compound & space group & system & functional & result & measured \\
\hline
Sc2Tc3Si & R-3m & spin-orbit: if heavy & r2SCAN with the coupling to phonons & Sommerfeld constant from r2SCAN with any spin-orbit coupling correction included 11.81 mJ/(mol K²) & - \\
SbTe$_{3}$ & Im-3m, no. 229 & - & r2SCAN+rVV10 & E$_{form}$ 0.04 eV atom⁻¹ & - \\
SiC & P-3m1, no. 164 & - & r2SCAN meta-GGA & E$_{form}$ -0.10 eV atom⁻¹ & SiC (β, cubic, F-43m): formation enthalpy -65 kJ/mol, or -0.337 eV/atom (298 K) \\
Ti$_{3}$Bi$_{4}$O$_{12}$ & I-43d, no. 220 & - & r2SCAN meta-GGA & ε$_{elec}$ from r2SCAN 4.40 & - \\
Sc6Fe16Ga7Si & Fm-3m & - & r2SCAN meta-GGA & largest atomic magnetic moment 2.88 μB; magnetic polarization J 1.08 T; absolute spin polarisation at the Fermi level 23 %; FM stabilisation energy against the most favourable competing order 6 meV per magnetic atom & - \\
Y2Ag7O2Br7Cl2 & P4/nmm & - & r2SCAN meta-GGA & magnetic moment per atom 0.00 μB/atom & - \\
Cu$_{2}$Li & Fd-3m, no. 227 & - & r2SCAN meta-GGA & magnetic moment per atom 0.00 μB/atom & - \\
V$_{3}$Nb$_{6}$O$_{11}$ & P-3m1, no. 164 & - & r2SCAN+U & modulus of rigidity 125 GPa; Young's modulus E 313 GPa & - \\
spinel Sn$_{3}$N$_{4}$ & Fd-3m, no. 227 & - & r2SCAN meta-GGA & modulus of rigidity 107 GPa; Young's modulus E 270 GPa & shear modulus 64 GPa (γ, spinel, nanoindentation) \\
CuLuO$_{2}$ & Pnma, no. 62 & - & r2SCAN meta-GGA & E$_{form}$ -2.54 eV atom⁻¹ & - \\
AgAlP2Se6 & P-31c & - & HSE06 hybrid DFT & calculated minimum direct band gap 2.35 eV; mass per unit volume 4.21 g/cm³; E$_{hull}$ (compound itself excluded from the hull) -27 meV atom⁻¹ & - \\
LaPd2Cd3 & P6/mmm & (30-31) surface & DFT (PBEsol) & surface energy per unit area 1.02 J/m2 & - \\
AcO3Y & Pnma & - & r2SCAN meta-GGA & mass per unit volume 7.55 g/cm³; E$_{hull}$ (compound itself excluded from the hull) -12 meV atom⁻¹; energy of cohesion 6.98 eV atom⁻¹ & - \\
Nb$_{3}$TeBr$_{3}$Cl$_{4}$ & P3m1, no. 156 & - & r2SCAN, static, by perturbation theory & largest zero-frequency second-harmonic coefficient d for co-polarized fields 209.34 pm/V; static Kurtz–Perry effective NLO coefficient d$_{KP}$ 85.27 pm/V & - \\
WSeS & P-6m2, no. 187 & carriers: electrons & a thermal average over PBEsol's bands (fitted to HSE06's, with spin-orbit coupling) & n-type conductivity effective mass from HSE06 bands 0.478 m₀ & - \\
Zn3InPS3 & R3m & - & r2SCAN+rVV10 & modulus of rigidity 34 GPa; Young's modulus E 87 GPa & - \\